{"compound": "monoclinic AgFO9W3", "space_group": "Cc", "method": "r2SCAN + spin-orbit coupling", "valence spin splitting [meV]": 22, "valence spin splitting coefficient α [eV Å]": 0.06, "conduction spin splitting [meV]": 280}